Calculated properties

When PdGa5Al3O14 (space group Cm) is calculated with DD-r2SCANH with spin-orbit coupling, the lowest direct band-to-band transition energy minus band gap in DD-r2SCANH is 0.11 eV. We ran DD-r2SCANH with spin-orbit coupling on Ag3AsS3 (silver thioarsenite) (space group #161) and found that its lowest direct band-to-band transition energy minus band gap in DD-r2SCANH is 0.59 eV. We ran DD-r2SCANH with spin-orbit coupling on PdRb2Cs2Te2Cl2 (space group #65) and found that its lowest direct band-to-band transition energy minus band gap in DD-r2SCANH is 0.96 eV. When YBi2O4I (space group P4/mmm) is calculated with DD-r2SCANH with spin-orbit coupling, the lowest direct band-to-band transition energy minus band gap in DD-r2SCANH is 0.27 eV. When WLa2O6 (space group #68) is calculated with DD-r2SCANH with spin-orbit coupling, the lowest direct band-to-band transition energy minus band gap in DD-r2SCANH is 0.14 eV. We ran DD-r2SCANH on Be2CO4 (space group #148) and found that its lowest direct band-to-band transition energy minus band gap in DD-r2SCANH is 0.06 eV. We ran DD-r2SCANH with spin-orbit coupling on Al4Zn7Cd3Se15 (space group #1) and found that its lowest direct band-to-band transition energy minus band gap in DD-r2SCANH is 0.19 eV. We ran DD-r2SCANH with spin-orbit coupling on SnAl2CdAs4 (space group #82) and found that its lowest direct band-to-band transition energy minus band gap in DD-r2SCANH is 0.00 eV.